Simulation summary

With GGA-PBE, we obtain for the (110) surface of L10 PtZn (space group P4/mmm) (12.2 Å slab) an avg. NN distance r_NN of 2.669 Å, a film thickness t from the outermost nuclear positions of 10.36 Å and a minimum interatomic distance of 2.621 Å.

Calculations on HfTiV2O8 (space group Cm) with PBE+rVV10L (remark: doubtful: it includes the strain energy of another functional's geometry) yield a heat of formation of -2.85 eV atom⁻¹.

Calculations on a neutral missing arsenic atom (site 3 of 3) in In6N2As3Sb (space group P3m1) (36-atom supercell) with SCAN (remark: doubtful) yield a net spin magnetic moment per cell of 0.270 Bohr magnetons and a highest spin moment of any atom of 0.035 Bohr magnetons.

Calculations on the (001) surface of rock-salt hafnium(III) nitride (space group Fm-3m) (18.2 Å slab) with SevenNet-l3i5 (machine-learned potential) yield a surface energy of 1.40 J/m^2.

With GGA-PBEsol, we obtain for the (10-10) surface of MoAl5 (space group P6_322) (4.2 Å slab) a surface energy of 2.04 J/m^2.

Calculations on a (100) slab of tin antimonide (about 9 Å thick, with aluminum in place of the outermost tin) with GGA-PBE yield a WF of 4.42 eV.

With GGA-PBE, we obtain for a 2D sheet of Ba2ZrSnP2Cl2 a calculated band gap of 0.41 eV.

Calculations on Th8Cd3Cu (space group P422) with r²SCAN+SOC (remark: doubtful: it includes the strain energy of another functional's geometry) yield a ΔH_mix relative to Th2Cu (I4/mcm) and Th2Cd (I4/mcm) of 19.46 meV atom⁻¹.